First-principles data

We ran SCAN+rVV10 on a neutral Ge vacancy (V_{Ge}) in YIr6Ge3Si (P-6m2, No. 187) (33 atoms per supercell, pure elements as reference) (remark: doubtful: it includes the strain energy of another functional's geometry) and found that its formation energy is 3.9 eV.